First-principles data

Chevrel phase Mo6CdS8 by r²SCAN+D3(BJ) → electronic DOS in a window of about ±0.4 eV centered on the Fermi energy 0.508 states/eV per atom
PtPd12Bi3 (space group P4/mmm), neutral Pt-on-Pd antisite (site 3 of 5), 32-atom cell by DFT (PBEsol) → electronic DOS in a window of about ±0.4 eV centered on the Fermi energy 0.796 states/eV per atom
Nb5VMo6Si4 (space group #5) by DFT (PBEsol) → electronic DOS in a window of about ±0.4 eV centered on the Fermi energy 0.468 states/eV per atom, alloy formation enthalpy from the R32 parent compounds V3Mo3Si2 and Nb3Mo3Si2 10.60 meV per atom
Rh3Sn (space group Pm-3m), Zn substituting for Sn, 25% Zn by WC → electronic DOS in a window of about ±0.4 eV centered on the Fermi energy 1.131 states/eV per atom
TaPd2 (space group Immm), Sb substituting for Pd, 1 in 18 by DFT (r2SCAN) → electronic DOS in a window of about ±0.4 eV centered on the Fermi energy 0.500 states/eV per atom
YAg6Al4 (space group #187) by BEEF-vdW → electronic DOS in a window of about ±0.4 eV centered on the Fermi energy 0.349 states/eV per atom
BaAuZn2Ge (space group I4mm), In substituting for Au, 1 in 5 by DFT (PBEsol) → electronic DOS in a window of about ±0.4 eV centered on the Fermi energy 0.377 states/eV per atom
Pd6CuZn2 (space group Fmmm), neutral Cu-on-Pd antisite (next to 2 Cu, 8 Pd and 2 Zn), 27-atom cell by HSE12s → electronic DOS in a window of about ±0.4 eV centered on the Fermi energy 0.246 states/eV per atom
Au5Cu3Sn8 (space group P-3m1) by DFT (r2SCAN) → electronic DOS in a window of about ±0.4 eV centered on the Fermi energy 0.333 states/eV per atom
WCo4NiSi9 (space group #160), neutral Si vacancy defect (site 2 of 9), 45-atom supercell by DFT (PBEsol) → electronic DOS in a window of about ±0.4 eV centered on the Fermi energy 0.363 states/eV per atom
Pt2Si (space group P31m), Ta substituting for Pt (11-fold site), 1 in 18 by vdW-DF3-opt1 → electronic DOS in a window of about ±0.4 eV centered on the Fermi energy 0.289 states/eV per atom
Bi2O2Te (space group I4/mmm) by SOGGA → electronic DOS in a window of about ±0.4 eV centered on the Fermi energy 0.075 states/eV per atom
In3Te4 (space group R-3m), Co substituting for In (site 1 of 2), 1 in 12 by hybrid DFT (HSE06) → electronic DOS in a window of about ±0.4 eV centered on the Fermi energy 0.259 states/eV per atom
Sc5Hf3N8 (space group R-3m), Cl substituting for N (next to 2 Hf and 4 Sc), 1 in 16 by hybrid DFT (HSE06) → electronic DOS in a window of about ±0.4 eV centered on the Fermi energy 0.199 states/eV per atom
Zr12Mn2CuAu (space group #65) by vdW-DF3-opt2 → electronic DOS in a window of about ±0.4 eV centered on the Fermi energy 1.044 states/eV per atom, alloy formation enthalpy from the Cmmm parent compounds Zr6MnAu and Zr6MnCu 4.160 meV per atom
Cr2Ta2C3 (space group #2), Zr incorporated on the Ta sublattice, sublattice concentration 1/10 by DFT (PBEsol) → electronic DOS in a window of about ±0.4 eV centered on the Fermi energy 0.493 states/eV per atom